Simulation summary

Within r²SCAN, LaNi2Rh3 (P6/mmm) is found to have an elastic stiffness constant C$_{11}$ of 263 GPa, an elastic stiffness constant C$_{12}$ of 136 GPa, an elastic stiffness constant C$_{13}$ of 120 GPa, an elastic stiffness constant C$_{33}$ of 310 GPa and an elastic stiffness constant C$_{44}$ of 77.7 GPa.
Within r²SCAN, Al$_4$Pt$_4$Y$_3$ (Immm, #71) is found to have an elastic stiffness constant C$_{44}$ of 16.6 GPa, an elastic stiffness constant C$_{55}$ of 20.4 GPa and an elastic stiffness constant C$_{66}$ of 80.5 GPa.
Mg$_6$Se$_5$S (C2/m, #12) was studied in r²SCAN, where its elastic stiffness constant C$_{11}$ equals 133 GPa, its elastic stiffness constant C$_{12}$ equals 36.4 GPa, its elastic stiffness constant C$_{13}$ equals 34.6 GPa, its elastic stiffness constant C$_{22}$ equals 133 GPa, its elastic stiffness constant C$_{23}$ equals 34.6 GPa and its elastic stiffness constant C$_{33}$ equals 135 GPa.
Sr3Cu2Al7 (R-3m) was studied in r²SCAN, where its elastic stiffness constant C$_{11}$ equals 118 GPa, its elastic stiffness constant C$_{12}$ equals 30.6 GPa, its elastic stiffness constant C$_{13}$ equals 36.4 GPa, its elastic stiffness constant C$_{33}$ equals 125 GPa, its elastic stiffness constant C$_{44}$ equals 51.1 GPa and its elastic stiffness constant C$_{14}$ equals -3.2 GPa.
Within r²SCAN, Cu$_4$LaCaSi$_2$ (P$\bar{6}$m2, #187) is found to have an elastic stiffness constant C$_{11}$ of 190 GPa, an elastic stiffness constant C$_{12}$ of 66.5 GPa, an elastic stiffness constant C$_{13}$ of 31.9 GPa, an elastic stiffness constant C$_{33}$ of 108 GPa and an elastic stiffness constant C$_{44}$ of 23.6 GPa.
Within r²SCAN, Fe$_2$TaZr (P4/mmm, #123) is found to have an elastic stiffness constant C$_{11}$ of 301 GPa, an elastic stiffness constant C$_{12}$ of 107 GPa, an elastic stiffness constant C$_{13}$ of 114 GPa, an elastic stiffness constant C$_{33}$ of 265 GPa, an elastic stiffness constant C$_{44}$ of 47.7 GPa and an elastic stiffness constant C$_{66}$ of 54.5 GPa.
Pd$_2$SrGeP (I4mm, #107) was studied in r²SCAN, where its elastic stiffness constant C$_{11}$ equals 168 GPa, its elastic stiffness constant C$_{12}$ equals 46.1 GPa, its elastic stiffness constant C$_{13}$ equals 77.5 GPa, its elastic stiffness constant C$_{33}$ equals 155 GPa, its elastic stiffness constant C$_{44}$ equals 54.8 GPa and its elastic stiffness constant C$_{66}$ equals 28.4 GPa.
PtNiY$_2$O$_6$ (P2$_1$/c, #14) was studied in r2SCAN+U, where its elastic stiffness constant C$_{44}$ equals 88.8 GPa, its elastic stiffness constant C$_{55}$ equals 54.2 GPa, its elastic stiffness constant C$_{66}$ equals 93.0 GPa, its elastic stiffness constant C$_{15}$ equals -5.9 GPa, its elastic stiffness constant C$_{25}$ equals -6.7 GPa and its elastic stiffness constant C$_{35}$ equals 12.7 GPa.